DFT results

| Formula | Symmetry | Theory | Result | lab value |
|---|---|---|---|---|
| HgZn₃S₄ | P3m1, #156 | DFT-PBEsol | ρ_calc 5.270 g cm⁻³; ⟨dNN⟩ 2.344 Å; length of lattice vector a 3.859 Å; length of lattice vector c 12.83 Å; avg. NN distance at the Hg site (4 neighbors) 2.503 Å | - |
| cubic cesium triiodogermanate | Pm3̄m, #221 | DFT-PBE | ρ_calc 4.468 g cm⁻³; ⟨dNN⟩ 3.258 Å; length of lattice vector a 6.018 Å; avg. NN distance at the Ge site (6 neighbors) 3.009 Å | a = 6.05 Å (cubic perovskite, 573 K) |
| Ti₂Se₃Te | P3m1, #156 | PBE+D3(BJ) | ρ_calc 5.737 g cm⁻³; ⟨dNN⟩ 2.591 Å; length of lattice vector a 3.491 Å; length of lattice vector c 12.63 Å; avg. NN distance at the Ti site (6 neighbors) 2.615 Å | - |
| SiSn | P6₃/mmc, #194 | DFT-PBE | ρ_calc 5.313 g cm⁻³; ⟨dNN⟩ 2.851 Å; length of lattice vector a 3.861 Å; length of lattice vector c 7.108 Å; minimum distance from Sn to any other atom 2.851 Å | - |
| Ni₂STe | P6̄m2, #187 | DFT-PBE | ρ_calc 7.140 g cm⁻³; ⟨dNN⟩ 2.501 Å; length of lattice vector a 3.760 Å; avg. NN distance at the Ni site (7 neighbors) 2.528 Å | - |
| platinum disulphide | P3̄m1, #164 | PBE+D3(BJ) | ρ_calc 8.337 g cm⁻³; ⟨dNN⟩ 2.396 Å; length of lattice vector a 3.584 Å; length of lattice vector c 4.641 Å; avg. NN distance at the S site (3 neighbors) 2.396 Å | density 7.66 g/cm³ (298 K), a = 3.537 Å (CdI2 type) |
| BaCrSb2 | I4/mmm | DFT-PBE | ρ_calc 5.901 g cm⁻³; ⟨dNN⟩ 3.044 Å; length of lattice vector a 4.410 Å; length of lattice vector c 25.05 Å; avg. NN distance at the Cr site (4 neighbors) 2.750 Å | - |
| InAgO | Cmme, #67 | DFT-PBEsol | ρ_calc 7.400 g cm⁻³; ⟨dNN⟩ 2.154 Å; length of lattice vector a 6.899 Å; unit-cell parameter b 8.680 Å; length of lattice vector c 3.578 Å; avg. NN distance at the Ag site (2 neighbors) 2.107 Å | - |
| VWO5 | I4mm | DFT-PBEsol | ρ_calc 4.553 g cm⁻³; ⟨dNN⟩ 1.811 Å; length of lattice vector a 5.075 Å; length of lattice vector c 8.917 Å; avg. NN distance at the V site (5 neighbors) 1.816 Å | - |
| KLaHf2O6 | Amm2 | DFT-PBE | ρ_calc 7.430 g cm⁻³; ⟨dNN⟩ 2.192 Å; length of lattice vector a 8.299 Å; unit-cell parameter b 5.811 Å; length of lattice vector c 5.848 Å; avg. NN distance at the Hf site (6 neighbors) 2.079 Å | - |
| WPb₂ | P6₂22, #180 | DFT-PBE | ρ_calc 14.53 g cm⁻³; ⟨dNN⟩ 2.995 Å; length of lattice vector a 5.572 Å; length of lattice vector c 7.628 Å; avg. NN distance at the Pb site (10 neighbors) 3.137 Å | - |
| Ga₄As₃N | P4̄3m, #215 | DFT-PBEsol | ρ_calc 5.554 g cm⁻³; ⟨dNN⟩ 2.198 Å; length of lattice vector a 5.369 Å; avg. NN distance at the N site (4 neighbors) 2.062 Å | - |
| Pt₂Ge | P6₃/mmc, #194 | DFT-PBE | ρ_calc 16.03 g cm⁻³; ⟨dNN⟩ 2.595 Å; length of lattice vector a 4.238 Å; length of lattice vector c 6.165 Å; mean first-shell distance at the Pt site 2.869 Å | - |
| Ga₃AlSb₄ | P4̄m2, #115 | DFT-PBE | ρ_calc 4.995 g cm⁻³; ⟨dNN⟩ 2.692 Å; length of lattice vector a 4.404 Å; length of lattice vector c 12.40 Å; avg. NN distance at the Sb site (4 neighbors) 2.692 Å | - |
| TlAlPAs | P3m1, #156 | DFT-PBEsol | ρ_calc 5.652 g cm⁻³; ⟨dNN⟩ 2.491 Å; length of lattice vector a 4.099 Å; length of lattice vector c 6.810 Å; avg. NN distance at the Tl site (4 neighbors) 2.605 Å | - |
| germanium(IV) selenide | Ibam, #72 | PBE+D3(BJ) | ρ_calc 4.543 g cm⁻³; ⟨dNN⟩ 2.394 Å; length of lattice vector a 6.061 Å; unit-cell parameter b 9.062 Å; length of lattice vector c 6.139 Å; avg. NN distance at the Ge site (4 neighbors) 2.394 Å | GeSe2 (amorphous): density 4.16 g/cm³ (293 K) |